DFT results

KAuN12 (space group C2/c), Mössbauer hyperfine parameters of 197Au by r2SCAN → Au quadrupole splitting 1.97 mm/s, electric field gradient Vzz at Au 18.5 ×10²¹ V/m², (Vxx − Vyy)/Vzz at the Au site 0.05
LuBi3O6 (space group R-3) by r2SCAN → polaron effective mass mp* (holes) 4.3 m_e
Cs4CuAuAs2 (space group C2/m) by r2SCAN+rVV10 → electric field gradient Vzz at Au -54.6 ×10²¹ V/m², (Vxx − Vyy)/Vzz at the Au site 0.07, unsigned quadrupole coupling constant (QCC) of Au 722 MHz, highest-frequency Au NQR line 361 MHz
Ni-Pd-Ga compound NiPd8Ga2 (space group C2/m) by r2SCAN → electric field gradient Vzz at Ni -6.84 ×10²¹ V/m², (Vxx − Vyy)/Vzz at the Ni site 0.05, unsigned quadrupole coupling constant (QCC) of Ni 26.8 MHz, highest-frequency Ni NQR line 13.4 MHz, electric field gradient Vzz at Ga -3.75 ×10²¹ V/m², (Vxx − Vyy)/Vzz at the Ga site 0.76
thorium iridium arsenide Th2IrAs2 (space group P63/mmc), Mössbauer hyperfine parameters of 193Ir by r2SCAN → Ir quadrupole splitting 5.10 mm/s, electric field gradient Vzz at Ir 33.1 ×10²¹ V/m², (Vxx − Vyy)/Vzz at the Ir site 0.00
chalcopyrite CuBSe2 (space group I-42d), interstitial H by HSE06 → (+1/-1) CTL above the VBM 0.45 eV, (+1/-1) CTL below the CBM 1.94 eV
Y2Ir3Si (space group R-3m), 193Ir Mössbauer spectrum by r2SCAN → Ir quadrupole splitting 4.03 mm/s, electric field gradient Vzz at Ir 23.2 ×10²¹ V/m², (Vxx − Vyy)/Vzz at the Ir site 0.89
α-cristobalite-structured SiO2 (111)/TiN (001) interface by r2SCAN+rVV10 with HSE06 band edges → n-SBH 3.17 eV